Q: What does r2SCAN+U give for PtVO4 (space group Cmmm)?
A: The formation energy is -1.6 eV per atom.